Calculated properties

## hydroxylated (-111) surface of monoclinic HfO2 with 2.3 terminal and 2.3 bridging OH groups per nm², surface Hf atom (bonded to 6 O, and to O of the adsorbate; 1.6 Å below the adsorbate-free surface's top heavy atom; one of 2 alike) beside the adsorbed product of the step O-H* + VO(OiPr)3 → O-VO(OiPr)2* + iPrOH, at a coverage of 0.76/nm²
PBEsol ΔSCF on r2SCAN+rVV10 geometries results
remark: its lab check passed, but had no case like this; the product may have lower forms; less sure for a transition metal in a compound
core-level Hf 4f7/2 binding-energy shift (relative to the substrate's own line): 0.13 eV